Computed values

Formula & Symmetry & Case & Theory & Remark & Result & experimental value \\
\hline
β-gallium selenide & - & - & PBE+D3(BJ) & - & electron effective mass m* 0.11 m_0 & electron mass = 0.5 m_e (hexagonal, in the basal plane) \\
ordered Ga$_{0.5}$Al$_{1.5}$O$_3$ & Cm, No. 8 & under uniaxial strain of +0.8% in the [001] direction & DFT-PBEsol & - & unit-cell edge length a 11.90 angstrom; b-axis length 2.961 angstrom; lattice parameter c 5.727 angstrom; volumetric mass density 4.184 g/cm^3; average nearest-neighbor distance ⟨d$_{NN}$⟩ 1.804 angstrom; shortest Al–neighbor distance in the first coordination shell 1.767 angstrom & - \\
CrPSe4 & - & sheet, +1.5% biaxial strain in its plane & DFT-PBEsol & - & average nearest-neighbor distance ⟨d$_{NN}$⟩ 2.273 angstrom; thickness between the outermost atoms 3.738 angstrom; shortest P–neighbor distance in the first coordination shell 2.200 angstrom; longest P–neighbour distance in the first coordination sphere 2.292 angstrom & - \\
rubidium hexafluorophosphate (RbPF$_6$) & R$\bar{3}$, No. 148 & - & r2SCAN+D4 & without LO-TO splitting & ω$_{max}$(Γ) 807 cm⁻¹ & - \\
NiO$_8$F$_2$ & - & two-dimensional crystal & DFT-PBEsol & - & calculated energy gap 0.0 eV & - \\
CrOCl & - & sheet, +1.6% biaxial strain in its plane & PET-OMat-S (machine-learned potential) & - & energy relative to the unstrained structure 5.537 meV per atom; avg. in-plane σ$_{2D}$ (tension > 0) 2.510 N/m & - \\
ordered AlAs$_{0.5}$Sb$_{0.5}$ & P3m1, No. 156 & - & HSEsol & - & calculated direct band gap 0.918 eV & - \\
β-molybdenum digermanide & - & ε$_{biax}$ = -0.5% in the (001) plane & DFT (r2SCAN) & - & calculated energy gap 0.0 eV & unstrained MoGe2 (phase not stated): band gap = 0 eV (metallic, no gap) \\
GeSi$_2$N$_4$ & Pm, No. 6 & [100] axis strained by +3%, remaining dimensions unchanged & DFT-PBEsol & - & average nearest-neighbor distance ⟨d$_{NN}$⟩ 1.771 angstrom; shortest Ge–neighbor distance in the first coordination shell 1.809 angstrom; longest Ge–neighbour distance in the first coordination sphere 1.861 angstrom & - \\
ordered Al$_{0.25}$In$_{0.75}$P$_{0.25}$Sb$_{0.75}$ & R3m, No. 160 & - & DFT-PBEsol & - & θ$_D$ from the mean sound velocity 227.9 K & - \\
strontium hafnate (SrHfO$_3$) & Pm$\bar{3}$m, No. 221 & using the SrTiO$_3$ cell parameters & DFT-PBE & without LO-TO splitting & ω$_{max}$(Γ) 780 cm⁻¹ & - \\
LiPtCdGa & F$\bar{4}$3m, No. 216 & - & PET-OMAD-S (machine-learned potential) & - & formation energy per atom -0.5 eV per atom & - \\
CoNiSi & F$\bar{4}$3m, No. 216 & using the PtNiSi cell parameters & rSCAN & - & net magnetic moment μ 0.7 μ_B/atom & - \\
ordered Ga$_{0.5}$Al$_{0.5}$P & P3m1, No. 156 & - & DFT (r2SCAN) & - & V/N 20 Å³/atom & - \\
ordered In$_{0.2}$Ga$_{0.8}$Sb & R3m, No. 160 & under uniaxial strain of -1% in the [0001] direction & DFT-PBEsol & - & energy relative to the unstrained structure 0.838 meV per atom; σ$_{uniaxial}$ (tensile > 0) -0.796 GPa & - \\
Mg$_{10}$TlIn & C2, No. 5 & ε$_{biax}$ = -2.4% in the (001) plane & DFT-PBEsol & - & V/N 22 Å³/atom & - \\
Ba$_2$SbNbO$_6$ & P4/mmm, No. 123 & - & DFT-PBEsol & - & volumetric mass density 6.589 g/cm^3; average nearest-neighbor distance ⟨d$_{NN}$⟩ 2.220 angstrom; unit-cell edge length a 4.188 angstrom; lattice parameter c 8.409 angstrom; ⟨d⟩ from the Sb site to its 6 NNs 2.151 angstrom & - \\
Rb$_4$PBr & P$\bar{6}$m2, No. 187 & - & DFT (LDA) & doubtful & DOS near E$_F$ (about ±0.2 eV) 0.076 states/eV per atom & - \\
Y$_4$Sb$_2$Se$_3$ & P$\bar{4}$3m, No. 215 & - & hybrid DFT (HSE06) & - & calculated energy gap 0.5 eV & - \\
ordered Ge$_{0.25}$Si$_{0.75}$ & Pmn2$_1$, No. 31 & ε$_{biax}$ = -0.75% in the (001) plane & GFN1-xTB (tight binding) & - & electron effective mass m* 0.32 m_0 & - \\
Pt$_2$CuAl & P4/mmm, No. 123 & under uniaxial strain of +1.2% in the [001] direction & EAM (force field) & doubtful: it relaxed to a cell whose proportions differ from the given one's by over 8%; without LO-TO splitting & ω$_{max}$(Γ) 299 cm⁻¹ & - \\
InAlO3 & R3c & - & MACE-MPA-0 (machine-learned potential) & without LO-TO splitting & ω$_{max}$(Γ) 650 cm⁻¹ & - \\
hafnium silicate (HfSiO$_4$) & I$\bar{4}$m2, No. 119 & ε$_{biax}$ = +0.75% in the (001) plane & RPBE & - & calculated direct band gap 4.062 eV & - \\
MnNbSe$_4$ & P$\bar{6}$m2, No. 187 & - & rev-vdW-DF2 & - & formation energy per atom -0.6 eV per atom & - \\